Calculated properties

The (130) surface plane of ThCo₂Ni₃ (Cmmm) was studied in r2SCAN, where its γ_surf equals 2.10 J m⁻². Within r2SCAN, the (101) surface plane of CaTeO₃ (P2₁) is found to have a γ_surf of 0.38 J m⁻². Within r2SCAN, the (110) surface plane of Ti₈C₃N₂ (C2/m) is found to have a γ_surf of 2.54 J m⁻². The (111) surface plane of Sr₂Rh (Fm3̄m) was studied in r2SCAN, where its γ_surf equals 0.48 J m⁻². The (112̄2) surface plane of Rb₂In₂As₂O (P6₃/mmc) was studied in r²SCAN+rVV10, where its γ_surf equals 0.61 J m⁻². The (100) surface plane of ramsdellite-type TiO₂ was studied in r2SCAN, where its γ_surf equals 0.65 J m⁻². When TiO2 (rutile, P42/mnm) is measured, the mean surface energy is 2.2 J/m² (anhydrous surface). Within r2SCAN, the (112) surface of Li2CdGeSe4 (I-4) is found to have a γ_surf of 0.48 J m⁻². Within r2SCAN, the (11-3) surface of La2MgTiO6 (P21/c) (remark: perhaps lowered by a distortion) is found to have a γ_surf of 1.21 J m⁻². Within r2SCAN, the (301) surface of Cu3Ru4O12 (Im-3) is found to have a γ_surf of 1.51 J m⁻². Within r2SCAN, the (001) surface of alpha-Sr2CrO4 (I4/mmm) is found to have a γ_surf of 0.70 J m⁻². The (001) surface of Fe5Co6Ge (Immm) was studied in r2SCAN, where its γ_surf equals 2.24 J m⁻². Within r2SCAN, the (101̄0) surface plane of Mn₂Fe₇ (P3̄m1) is found to have a γ_surf of 2.22 J m⁻². Within r2SCAN, the (2-1-13) surface of V8Ga (R-3) is found to have a γ_surf of 2.33 J m⁻². Within r2SCAN, the (112̄0) surface plane of Fe₆CoGe (R3m) is found to have a γ_surf of 2.21 J m⁻². Within r2SCAN, the (010) surface plane of Nb₂B₃ (Cmcm) is found to have a γ_surf of 3.08 J m⁻². Within r2SCAN, the (202̄1) surface plane of La₂PtGe₃ (P3̄m1) (remark: perhaps lowered by a distortion) is found to have a γ_surf of 0.93 J m⁻². The (100) surface plane of PtSbS (P2₁3) was studied in r2SCAN, where its γ_surf equals 0.37 J m⁻². Within r2SCAN, the (111) surface plane of RuIn₃ (P4₂/mnm) (same facet, different termination) (remark: may be polar) is found to have a γ_surf of 1.09 J m⁻². The (112̄) surface plane of PbI₂Cl₂ (C2/c) was studied in r²SCAN+rVV10 (remark: perhaps lowered by a distortion), where its γ_surf equals 0.07 J m⁻². Within r2SCAN, the (010) surface plane of BaSrAuN (Cmcm) is found to have a γ_surf of 0.39 J m⁻². Within r2SCAN, the (101) surface plane of orthorhombic LaScO₃ is found to have a γ_surf of 1.42 J m⁻². The (011̄2) surface plane of corundum-type Rh₂O₃ was studied in r2SCAN, where its γ_surf equals 1.59 J m⁻². Within r2SCAN, the (010) surface plane of IrGe (Pnma) is found to have a γ_surf of 1.72 J m⁻². Within r2SCAN, the (001) surface plane of BaAl₃Si (I4mm) is found to have a γ_surf of 0.72 J m⁻². The (40-1) surface of Zn2Ge2AsP3 (C2) was studied in r2SCAN, where its γ_surf equals 0.88 J m⁻². Within r2SCAN, the (310) surface plane of rutile SnO₂ is found to have a γ_surf of 1.64 J m⁻². The (221̄) surface plane of HgZn₂Te₃ (Cc) was studied in r²SCAN+rVV10, where its γ_surf equals 0.46 J m⁻². The (001) surface plane of KAuO₂ (Pmmm) was studied in r2SCAN, where its γ_surf equals 0.49 J m⁻². Within r2SCAN, the (411) surface of CaAg9Al2 (I41/amd) is found to have a γ_surf of 0.98 J m⁻². The (101̄0) surface plane of Zr₅Al₃N (P6₃/mcm) was studied in r2SCAN, where its γ_surf equals 1.73 J m⁻². Within r2SCAN, the (221) surface plane of IrSi (Pm3̄m) (same facet, different termination) (remark: perhaps lowered by a distortion) is found to have a γ_surf of 0.07 J m⁻². Within r2SCAN, the (112) surface plane of CaRh₅P₃ (Cmcm) (remark: perhaps lowered by a distortion) is found to have a γ_surf of 1.40 J m⁻².